{"compound": "Sr5MgIn4", "system": "(110) film, about 9 Å thick", "method": "DFT-HSE06", "electron work function [eV]": 3.17}
{"compound": "Ag7Cu2(100)", "space_group": "#12", "system": "film thickness 17.3 Å", "method": "r²SCAN+SOC", "electron work function [eV]": 4.17}